Calculated properties

With PBEsol, we obtain for P21/c HfO2 with 12.5% of the cations replaced by Ho, charge-balanced by O vacancies at 3.12% site concentration (σ = 0, single SQS configuration, Hf28Ho4O62) (remark: not checked against measurements) a total energy difference with respect to the polar Pca2_1 polymorph of -33.7 meV per formula unit.
Calculations on lithium-doped tetragonal Hf0.5Zr0.5O2 (space group P42/nmc) with Li on 6.25% of its cation sites and compensating vacancies on 4.69% of its O sites (σ = 0, single SQS configuration, Hf15Zr15Li2O61) with HSE06 on r²SCAN+rVV10 geometries (remark: the same calculation in r2SCAN+rVV10 missed its lab check; the polar phase is strongly distorted; the tetragonal cell is distorted, and is tetragonal only on average; nearer to cubic than to tetragonal) yield a total energy difference with respect to the polar Pca2_1 polymorph of -30.9 meV per formula unit.
With r²SCAN+rVV10, we obtain for P21/c ZrO2 with 6.25% of the cations replaced by Mg and 6.25% by W (σ = 0, single SQS configuration, Zr28Mg2W2O64) (remark: not checked against measurements) a total energy difference with respect to the polar Pca2_1 polymorph of -28.6 meV per formula unit.
Calculations on C:HfO2 (antipolar Pbca, C on 3.12% of anion sites, compensating V_O on 3.12% of O sites) (σ = 0, Hf32C2O60 supercell) with PBEsol (remark: not checked against measurements) yield a total energy difference with respect to the polar Pca2_1 polymorph of -31.4 meV per formula unit.
With HSE06 on r²SCAN+rVV10 geometries, we obtain for HfO2, tetragonal, S.G. P42/nmc, cation sites 6.25% Y and 6.25% V (σ = 0, single SQS configuration, Hf28Y2V2O64) (remark: the same calculation in r2SCAN+rVV10 missed its lab check; the tetragonal cell is distorted, and is tetragonal only on average) a total energy difference with respect to the polar Pca2_1 polymorph of -19.2 meV per formula unit.
Calculations on antipolar orthorhombic (Pbca) ZrO2 with Sr on 3.12% of the cation sites and Ta on 6.25% of the cation sites (stress-free, one quasi-random Zr29Ta2SrO64 cell) with r²SCAN+rVV10 (remark: not checked against measurements) yield a total energy difference with respect to the polar Pca2_1 polymorph of -14.7 meV per formula unit.
Calculations on non-polar orthorhombic (Pbcn) HfO2 with Sc on 9.38% of the cation sites and V on 9.38% of the cation sites (stress-free, one quasi-random Hf26Sc3V3O64 cell) with LDA (remark: not checked against measurements) yield a total energy difference with respect to the polar Pca2_1 polymorph of 72.7 meV per formula unit.
Calculations on monoclinic (P21/c) HfO2 with Eu on 12.5% of the cation sites and compensating vacancies on 3.12% of the O sites (stress-free, one quasi-random Hf28Eu4O62 cell) with LDA (remark: not checked against measurements) yield a total energy difference with respect to the polar Pca2_1 polymorph of -17.1 meV per formula unit.
Calculations on tetragonal P42/nmc Hf0.5Zr0.5O2 with Sc substituting 6.25% of the cation sites and H substituting 3.12% of the anion sites (σ = 0, single SQS configuration, Hf15Zr15Sc2O62H2) with r2SCAN (remark: the same calculation in r2SCAN+rVV10 missed its lab check) yield a total energy difference with respect to the polar Pca2_1 polymorph of 52.1 meV per formula unit.
With HSE06 on r²SCAN+rVV10 geometries, we obtain for Hf0.5Zr0.5O2, tetragonal, S.G. P42/nmc, cation sites 6.25% La and 6.25% P (σ = 0, single SQS configuration, Hf14Zr14La2P2O64) (remark: the same calculation in r2SCAN+rVV10 missed its lab check; the polar phase is strongly distorted; a more distorted form of the stress-free polar phase is lower; the tetragonal cell is distorted, and is tetragonal only on average) a total energy difference with respect to the polar Pca2_1 polymorph of -122.8 meV per formula unit.
Calculations on aluminum-doped tetragonal Hf0.75Zr0.25O2 (space group P42/nmc) with Al on 6.25% of its cation sites and compensating vacancies on 1.56% of its O sites (σ = 0, single SQS configuration, Hf23Zr7Al2O63) with LDA (remark: the same calculation in r2SCAN+rVV10 missed its lab check; the tetragonal cell is distorted, and is tetragonal only on average) yield a total energy difference with respect to the polar Pca2_1 polymorph of 18.4 meV per formula unit.
With r2SCAN, we obtain for ZrO2, tetragonal, S.G. P42/nmc, cation sites 6.25% Sr and 12.5% Nb (σ = 0, single SQS configuration, Zr26Nb4Sr2O64) (remark: the same calculation in r2SCAN+rVV10 missed its lab check; the tetragonal cell is distorted, and is tetragonal only on average) a total energy difference with respect to the polar Pca2_1 polymorph of -0.4 meV per formula unit.
Calculations on Al/H co-doped o-HfO2 (nonpolar Pbcn, Al on 6.25% of cation sites, H on 3.12% of anion sites) (σ = 0, single SQS configuration, Hf30Al2O62H2) with r2SCAN (remark: not checked against measurements) yield a total energy difference with respect to the polar Pca2_1 polymorph of 17.9 meV per formula unit.
Calculations on antipolar o-Hf0.5Zr0.5O2 (Pbca) with 6.25% Ag cation substitution compensated by 4.69% vacancies on the O sublattice (σ = 0, single SQS configuration, Hf15Zr15Ag2O61) with r²SCAN+rVV10 (remark: not checked against measurements) yield a total energy difference with respect to the polar Pca2_1 polymorph of -12.7 meV per formula unit.
With PBEsol, we obtain for tetragonal (P42/nmc) HfO2 with Ba on 6.25% of the cation sites and Mo on 6.25% of the cation sites (stress-free, one quasi-random Hf28Ba2Mo2O64 cell) (remark: the same calculation in r2SCAN+rVV10 missed its lab check; the tetragonal cell is distorted, and is tetragonal only on average) a total energy difference with respect to the polar Pca2_1 polymorph of -14.3 meV per formula unit.
Calculations on gadolinium-doped tetragonal Hf0.75Zr0.25O2 (space group P42/nmc) with Gd on 6.25% of its cation sites and compensating vacancies on 1.56% of its O sites (σ = 0, single SQS configuration, Hf23Zr7Gd2O63) with r2SCAN (remark: the same calculation in r2SCAN+rVV10 missed its lab check) yield a total energy difference with respect to the polar Pca2_1 polymorph of 35.0 meV per formula unit.
Calculations on sulfur-substituted monoclinic ZrO2, space group P21/c, with S on 1.56% of anion sites (σ = 0, Zr32O63S supercell) with PBEsol (remark: not checked against measurements) yield a total energy difference with respect to the polar Pca2_1 polymorph of -53.6 meV per formula unit.
With r²SCAN+rVV10, we obtain for chromium-doped tetragonal Hf0.5Zr0.5O2 (space group P42/nmc) with Cr on 12.5% of its cation sites and compensating vacancies on 3.12% of its O sites (σ = 0, single SQS configuration, Hf14Zr14Cr4O62) (remark: this method missed its lab check; the tetragonal cell is distorted, and is tetragonal only on average) a total energy difference with respect to the polar Pca2_1 polymorph of 16.3 meV per formula unit.
With PBEsol, we obtain for non-polar orthorhombic Hf0.5Zr0.5O2 (space group Pbcn) co-doped with 6.25 cat.% Zn and 6.25 cat.% W (σ = 0, single SQS configuration, Hf14Zr14Zn2W2O64) (remark: not checked against measurements) a total energy difference with respect to the polar Pca2_1 polymorph of 56.5 meV per formula unit.
With r2SCAN, we obtain for antipolar orthorhombic (Pbca) Hf0.5Zr0.5O2 with Al on 12.5% of the cation sites and Mo on 6.25% of the cation sites (stress-free, one quasi-random Hf13Zr13Al4Mo2O64 cell) (remark: not checked against measurements) a total energy difference with respect to the polar Pca2_1 polymorph of 41.8 meV per formula unit.
With r²SCAN+rVV10, we obtain for P21/c ZrO2 with 6.25% of the cations replaced by Ho, charge-balanced by O vacancies at 1.56% site concentration (σ = 0, single SQS configuration, Zr30Ho2O63) (remark: not checked against measurements) a total energy difference with respect to the polar Pca2_1 polymorph of -25.8 meV per formula unit.
Calculations on HfO2, tetragonal, S.G. P42/nmc, cation sites 6.25% Sr and 6.25% W (σ = 0, single SQS configuration, Hf28Sr2W2O64) with PBEsol (remark: the same calculation in r2SCAN+rVV10 missed its lab check; the tetragonal cell is distorted, and is tetragonal only on average) yield a total energy difference with respect to the polar Pca2_1 polymorph of 5.1 meV per formula unit.
Calculations on ZrO2 with the monoclinic P21/c structure, C incorporated on 3.12% of anion sites, O-site vacancies (3.12%) providing charge compensation (σ = 0, Zr32C2O60 supercell) with HSE06 on r²SCAN+rVV10 geometries (remark: not checked against measurements) yield a total energy difference with respect to the polar Pca2_1 polymorph of -56.5 meV per formula unit.
With r2SCAN, we obtain for ZrO2, tetragonal, S.G. P42/nmc, cation sites 6.25% Ca and 12.5% Ta (σ = 0, single SQS configuration, Zr26Ta4Ca2O64) (remark: the same calculation in r2SCAN+rVV10 missed its lab check; the tetragonal cell has distorted in this method) a total energy difference with respect to the polar Pca2_1 polymorph of 17.4 meV per formula unit.
Calculations on the monoclinic P21/c phase of Hf0.5Zr0.5O2 with 6.25 cat.% La, a compensating O-vacancy site fraction of 1.56% and an uncompensated one of 3.12% (σ = 0, single SQS configuration, Hf15Zr15La2O61) with r2SCAN (remark: not checked against measurements) yield a total energy difference with respect to the polar Pca2_1 polymorph of -21.2 meV per formula unit.
With HSE06 on r²SCAN+rVV10 geometries, we obtain for antipolar o-Hf0.25Zr0.75O2 (Pbca) with 3.12% Ba cation substitution compensated by 1.56% vacancies on the O sublattice (σ = 0, single SQS configuration, Zr24Hf7BaO63) (remark: not checked against measurements) a total energy difference with respect to the polar Pca2_1 polymorph of -10.4 meV per formula unit.
With r2SCAN, we obtain for Sc/H co-doped ZrO2 (antipolar o-phase, Pbca, 6.25% Sc on cation sites, 3.12% H on anion sites) (σ = 0, single SQS configuration, Zr30Sc2O62H2) (remark: not checked against measurements) a total energy difference with respect to the polar Pca2_1 polymorph of -8.4 meV per formula unit.
Calculations on monoclinic (P21/c) Hf0.75Zr0.25O2 with Gd on 12.5% of the cation sites and compensating vacancies on 3.12% of the O sites (stress-free, one quasi-random Hf21Zr7Gd4O62 cell) with LDA (remark: not checked against measurements) yield a total energy difference with respect to the polar Pca2_1 polymorph of -14.6 meV per formula unit.
Calculations on monoclinic (P21/c) HfO2 with Y on 12.5% of the cation sites and compensating vacancies on 3.12% of the O sites, with the dopants clustered on neighbouring sites (stress-free, Hf28Y4O62 cell) with r2SCAN (remark: not checked against measurements) yield a total energy difference with respect to the polar Pca2_1 polymorph of -42.4 meV per formula unit.
Calculations on Al,W co-doped antipolar orthorhombic Pbca HfO2 with 6.25% Al and 3.12% W on the cation sites (σ = 0, single SQS configuration, Hf29Al2WO64) with r²SCAN+rVV10 (remark: not checked against measurements) yield a total energy difference with respect to the polar Pca2_1 polymorph of -3.8 meV per formula unit.
Calculations on tetragonal (P42/nmc) ZrO2 with La on 3.12% of the cation sites, Sc on 3.12% of the cation sites and compensating vacancies on 1.56% of the O sites (stress-free, one quasi-random Zr30LaScO63 cell) with r²SCAN+rVV10 (remark: this method missed its lab check) yield a total energy difference with respect to the polar Pca2_1 polymorph of 7.3 meV per formula unit.
Calculations on Zn,Mo co-doped antipolar orthorhombic Pbca ZrO2 with 6.25% Zn and 6.25% Mo on the cation sites (σ = 0, single SQS configuration, Zr28Zn2Mo2O64) with PBEsol (remark: not checked against measurements) yield a total energy difference with respect to the polar Pca2_1 polymorph of -1.9 meV per formula unit.